Formula; System; Method; Remark; Result
non-crystalline Ga-Zn oxide of metal composition Ga:Zn = 5:1; "Ga atom (bonded to 4 O; 3.12 Å from the defect) (the higher in coupling of 2 such) at an O vacancy holding one H (charge -1; as H on metal; the missing O was bonded to 2 Ga and 1 Zn; nearest metals Ga at 1.6 Å, Ga at 1.6 Å, Zn at 2.3 Å, Ga at 2.9 Å and Ga at 3.1 Å)"; DFT-r2SCAN; "such values missed their lab check; a learned potential made the glass; metals trap two of the electrons"; "⁷¹Ga quadrupolar coupling constant C_Q 14.6 MHz; electric-field-gradient (EFG) asymmetry η 0.41"
non-crystalline In-Ga oxide of metal composition In:Ga = 1:5; "Ga atom (bonded to 4 O; 3.65 Å from the defect) at an O vacancy holding two H (charge +2; as one H on metal and a hydroxyl; the missing O was bonded to 3 Ga; nearest metals Ga at 1.9 Å, Ga at 2.2 Å, Ga at 2.3 Å, In at 3.5 Å and Ga at 3.7 Å)"; LAK on r²SCAN geometries; "such values missed their lab check; a learned potential made the glass"; ⁷¹Ga quadrupolar coupling constant C_Q 24.9 MHz
non-crystalline In-Ga oxide of metal composition In:Ga = 1:1; "Ga atom (bonded to 4 O; to 5 O without the defect; 2.37 Å from the defect) at an O vacancy holding two H (charge +2; as one H on metal and a hydroxyl; the missing O was bonded to 3 In and 1 Ga; nearest metals In at 2.0 Å, In at 2.2 Å, Ga at 2.4 Å, In at 2.8 Å and In at 3.8 Å)"; DFT-r2SCAN; "such values missed their lab check; a learned potential made the glass"; "⁷¹Ga quadrupolar coupling constant C_Q -31.3 MHz; electric-field-gradient (EFG) asymmetry η 0.87"
amorphous indium gallium zinc oxide with an atomic ratio of In:Ga:Zn = 2:3:1; "Ga atom (bonded to 4 O; 3.96 Å from the defect) at interstitial H (charge +1; as a hydroxyl; nearest metals Zn at 2.3 Å, Zn at 2.4 Å, Ga at 2.4 Å, Ga at 2.5 Å and In at 3.0 Å)"; HSE06 on r²SCAN geometries; "such values missed their lab check; a learned potential made the glass"; ⁷¹Ga quadrupolar coupling constant C_Q 22.3 MHz
amorphous indium gallium zinc oxide with an atomic ratio of In:Ga:Zn = 1:4:1; "Ga atom (bonded to 5 O; 3.09 Å from the defect) at interstitial H (charge -1; as H on metal; nearest metals In at 1.8 Å, In at 3.0 Å, Ga at 3.1 Å, Ga at 3.2 Å and Ga at 3.2 Å)"; HSE06 on r²SCAN geometries; "such values missed their lab check; a learned potential made the glass; usually not the lowest form at this charge; includes a lasting rearrangement of the glass"; ⁷¹Ga quadrupolar coupling constant C_Q -19.9 MHz
amorphous In-Ga oxide (In:Ga = 1:2); Ga atom (bonded to 5 O at 1.90 to 1.97 Å), defect-free, quenched sample 8; DFT-r2SCAN; "such values missed their lab check; a learned potential made the glass"; "⁷¹Ga quadrupolar coupling constant C_Q 14.8 MHz; electric-field-gradient (EFG) asymmetry η 0.46"
non-crystalline Ga-Zn oxide of metal composition Ga:Zn = 2:1; "Ga atom (bonded to 4 O; 3.69 Å from the defect) at an O vacancy holding one H (charge +1; as H on metal; the missing O was bonded to 2 Ga and 1 Zn; nearest metals Ga at 1.7 Å, Zn at 3.0 Å, Ga at 3.0 Å, Ga at 3.2 Å and Ga at 3.5 Å)"; HSE06 on r²SCAN geometries; "such values missed their lab check; a learned potential made the glass; includes a lasting rearrangement of the glass"; ⁷¹Ga quadrupolar coupling constant C_Q -15.8 MHz
amorphous Ga-Zn oxide (Ga:Zn = 1:1); Ga atom (bonded to 4 O at 1.83 to 1.89 Å) (the 2nd highest in coupling of 3 such), defect-free, quenched sample 7; DFT-r2SCAN; "such values missed their lab check; a learned potential made the glass"; "⁷¹Ga quadrupolar coupling constant C_Q 14.9 MHz; electric-field-gradient (EFG) asymmetry η 0.58"